Computed values

With rev-vdW-DF2, we obtain for the elementary step hfac* + HCOOH* → H(hfac)* + HCOO* over Ir(100) (Hhfac: hexafluoroacetylacetone (enol), hfac: hexafluoroacetylacetonate) (remark: this method missed its lab check) a transition-state energy relative to the separately adsorbed reactants of 0.16 eV.